DFT results

crystal & system & method & remark & occupied defect-state KS energy minus CBM energy, charge -1 [eV] \\
\hline
single H substituting for one O in amorphous In–Al oxide of composition In:Al = 2:1 & averaged across sites & DFT-HSE06 & a learned potential made the glass; not checked against measurements; leaves out levels buried in the valence band, so may be too shallow; some of its traps are shallow in r2SCAN, and may ionise in a larger cell & -0.96 \\